{"compound": "hydroxylated α-cristobalite SiO2(101) with 4.9 single silanols per nm²", "system": "reaction Mo(CO)6 → Mo(CO)5* + CO (neutral ligand's displacement), surface cell area 1.63 nm²", "method": "transition-state theory on rev-vdW-DF2//r2SCAN+rVV10", "remark": "not checked against measurements", "log10 of the rate constant of crossing the barrier in s⁻¹ (from the adsorbed state, 300 °C)": 1.2, "log10 of the rate constant of crossing the barrier in s⁻¹ (from the adsorbed state, 400 °C)": 2.9}